DFT results

crystal	space group	system	theory	result
tetragonal FeRh₂Al₄	I4/mmm, No. 139	-	PBEsol+SOC	density of states within about 0.2 eV of the Fermi level 0.406 states/eV per atom
monoclinic CdAsP	C2, No. 5	at p = 1 GPa	SCAN+rVV10	calculated band gap 0.00 eV
monoclinic Nb₃AsS₆	P2₁/m, No. 11	-	r2SCAN+D3(BJ)	density of states within about 0.4 eV of the Fermi level 0.448 states/eV per atom
hexagonal Ta₂Cr₂AlC₃	P6₃/mmc, No. 194	ε_biax = +1% in the (0001) plane	DFT (PBEsol)	strain normal to the (0001) plane -0.616 %